When cubic Mg6TiO8 (Fm-3m) (uniaxial ε_[001] = +2%, ε⊥ = 0) is calculated with PET-OMAD-S (machine-learned potential) (remark: without LO-TO splitting), the highest phonon wavenumber at q = 0 (without LO–TO splitting) is 635 cm⁻¹.